First-principles data

formula; space group; system; functional; remark; result
the reaction CH2CH* → C2H2* + H* on Ni/Si-terminated NiSi(010) (axes b < a < c); -; -; harmonic transition-state theory on r2SCAN+rVV10//rev-vdW-DF2; the same calculation in rev-vdW-DF2 missed its lab check on barriers; "200 °C forward rate constant, log10(k/s⁻¹) 5.6; 300 °C forward rate constant, log10(k/s⁻¹) 6.9; 400 °C forward rate constant, log10(k/s⁻¹) 7.8; log10 of the reverse rate constant in s⁻¹ at 300 °C, per site at unit coverages 5.2"
Al0.25Ga0.75N (000-1) face covered with adsorbed hydrogen; -; "reaction Mg(C5H5)2(g) + H* → MgC5H5* + C5H6(g) (exchange with a surface group; the molecule's C atom bonds to the surface group's H atom, and the rest of the molecule stays on the surface) at a surface N atom, H on 3 of every 4 surface atoms, 1.04 nm² slab cell"; r2SCAN+rVV10; "crowded by its periodic images; one random arrangement of the alloy"; "zero-point correction to the activation barrier (from an intermediate) -0.06 eV; ΔZPE of the transition state relative to the separated reactants -0.08 eV"
electron-induced loss of a singly charged chlorine cation from gas-phase AlOCl2 leaving neutral AlOCl and 2 free electrons; -; -; ωB97M-V//ωB97X-D3(BJ); not checked against measurements; thermodynamic threshold energy at 0 K 16.30 eV
TaN; P-6m2; self-supporting film (orientation (0001), thickness 0.72 nm), 5 atomic layers thick, Ta-terminated top and bottom, top side covered with 6.7 ordered O adatoms per nm², current in the [11-20] direction at 300 K, site-projected within atomic spheres; DFT-r2SCAN; a slightly lower magnetic state may exist; "relative contribution of adsorbed oxygen to the ballistic conductance 2.9 %; relative contribution of atomic layer 1 from the top (tantalum) to the ballistic conductance 34.5 %; relative contribution of atomic layer 2 from the top (nitrogen) to the ballistic conductance 1.2 %; relative contribution of atomic layer 3 from the top (tantalum) to the ballistic conductance 6.9 %; relative contribution of atomic layer 4 from the top (nitrogen) to the ballistic conductance 2.2 %; relative contribution of atomic layer 5 from the top (tantalum) to the ballistic conductance 52.3 %"
single gas-phase pair of neutral He and Hf atoms; -; lowest electronic state found, unrestricted calculation; scalar-relativistic r2SCAN; -; "Nα − Nβ at R = 0.35 Å 4; Nα − Nβ at R = 0.4 Å 4; Nα − Nβ at R = 0.45 Å 2; Nα − Nβ at R = 0.5 Å 2; Nα − Nβ at R = 0.6 Å 2; Nα − Nβ at R = 0.7 Å 2"
CHNHC* dissociation to CNHC* + H* at the (111) surface of nickel; -; -; harmonic transition-state theory on r2SCAN+rVV10//rev-vdW-DF2; the same calculation in rev-vdW-DF2 missed its lab check on barriers; "200 °C forward rate constant, log10(k/s⁻¹) 4.4; 300 °C forward rate constant, log10(k/s⁻¹) 5.9; 400 °C forward rate constant, log10(k/s⁻¹) 7.0; log10 of the reverse rate constant in s⁻¹ at 300 °C, per site at unit coverages 6.7"
surface reaction CH2CCCHCH2CHC_ads → CCHCH2CHC_ads + CH2C_ads over Ir(111); -; -; rev-vdW-DF2; not checked against measurements; reaction energy E_rxn, non-interacting separate adsorbates -0.96 eV
Mo(110)-(2×1)-O (θ = 1/2, 3-fold hollow sites); -; O atom (bonded to S, and to Mo of the surface) of intact adsorbed MeSO3H, at a coverage of 0.89/nm²; r2SCAN on r2SCAN+rVV10 geometries; at best metastable, as a reacted form is lower; "ground-state Bader charge of O -1.37 e; Q_Bader of O (final state, incl. core-hole charge) -0.80 e; adsorbate Bader electron gain in the core-hole state (overstates charge transfer) 0.27"
amorphous SiO2 with 4.1 OH per nm²; -; "reaction Mo(CO)6 → Mo(CO)5* + CO at a full inhibitor layer of butanoic acid (bound by nPrCOOH + OH* → C4H7O2* + H2O; 3.4 per nm²), less one molecule per cell,, 1.45 nm² cell, gas at 10 Pa"; transition-state theory on ωB97M-V//r2SCAN+rVV10; "not checked against measurements; one patch of a glass that a learned potential made; the slab has a lower form; with estimated vibrations"; "log10(net TOF / s⁻¹) at 150 °C, without competing reactions -8.0; log10(net TOF / s⁻¹) at 250 °C, without competing reactions -6.6; log10(net TOF / s⁻¹) at 350 °C, without competing reactions -5.6"
γ-TiAl; -; r2SCAN-relaxed structure; LAK + Boltzmann transport with a constant mean free path; "the same calculation in r2SCAN missed its lab check; a component's sign depends on the scattering that is assumed"; "ordinary Hall coefficient R0 at 295 K in a weak field parallel to a (negative for electron-like carriers) -0.337 ×10⁻¹⁰ m³/C; weak-field ordinary Hall constant at 295 K for a c-axis field (positive if hole-like) 0.298 ×10⁻¹⁰ m³/C; ordinary RH at 295 K (low-field limit, directional average, negative if electron-like) -0.125 ×10⁻¹⁰ m³/C"
amorphous oxide of In and Zn in the atomic ratio 1:5; -; "Zn atom (bonded to 4 O; 2.61 Å from the defect) at interstitial H (charge -1; as H on metal; nearest metals Zn at 1.7 Å, Zn at 1.9 Å, Zn at 2.3 Å, Zn at 2.6 Å and Zn at 3.1 Å)"; LAK on r2SCAN geometries; "such values missed their lab check; a learned potential made the glass; usually not the lowest form at this charge"; ⁶⁷Zn quadrupolar coupling constant C_Q -25.5 MHz
the gas-phase ion-pair formation e⁻ + NH2Br → NHBr⁺ + H⁻ + e⁻; -; -; PBE0-D3(BJ)//ωB97X-D3(BJ); "not checked against measurements; a ground state's spin is unsure"; thermodynamic threshold energy at 0 K 13.33 eV
pristine tungsten (110) substrate; -; C atom (bonded to O, and to 4 W of the surface) of intact adsorbed CO, at a coverage of 0.88/nm²; RPBE ΔSCF on r2SCAN+rVV10 geometries; not checked against measurements; C 1s binding energy plus the adsorbate-free surface's work function minus the 1s binding energy of C bonded to O in gaseous CO -6.74 eV
an O vacancy near the interface of amorphous Al2O3 on amorphous InGaZn4O7; -; 5.1 Å into the amorphous Al2O3 from interface 2, total charge +2, reaction: H in the O vacancy + H on a nearby anion → the vacancy + H2; HISS + transition-state theory with a kT/h prefactor; "one path at one site in one model; may include a change elsewhere in the stack; not checked against measurements"; "decadic logarithm of the forward rate constant in 1/s, corrected for zero-point energy, at 125 °C -2.5; decadic logarithm of the forward rate constant in 1/s, corrected for zero-point energy, at 400 °C 4.0; log10 kr (s⁻¹, ZPE-corrected, T = 125 °C) -3.0; log10 kr (s⁻¹, ZPE-corrected, T = 400 °C) 3.7"
hcp Ru(0001) / 3 atomic planes of N-terminated rock-salt TiN(111) / CsCl-type RuAl(110) junction; -; stack listed bottom to top, 12:10:6 surface unit cells, maximum strain 3.8%, twist between close-packed rows of successive crystals 27° then 21°; r2SCAN + Landauer transport; "this method missed its lab check on sharp joins of pure metals; an idealized interface; it has moments that may be an artifact"; "resistance-area product 3.37 fΩ m²; average electron reflection coefficient, incident from the bottom Ru 85.2 %; average electron reflection probability on incidence from the upper RuAl 81.7 %; specific Landauer conductance (per unit area) 0.2476 ×10¹⁵ S/m²"
substitutional Hf on the S site in freestanding 2H-MoS2 monolayer; -; -; dielectric-dependent range-separated hybrid r2SCAN; a charge is only barely stable; "equilibrium charge state at midgap 0.00 e; highest thermodynamically stable charge state 1 e; lowest accessible stable charge state q -1 e"